Computed values

Q: What does hybrid DFT (HSE06) give for the point defect Ge_Ti (site 2 of 5) in HfTi5N4O6 (space group Cm) (substituted fraction x = 1/15)?
A: The cell length a is 9.955 Å, the b lattice parameter is 3.814 Å, the unit cell dimension c is 9.917 Å, the avg. dopant–NN distance (6 neighbors) is 2.050 Å and the relative change in mean atomic volume is 0.001 %.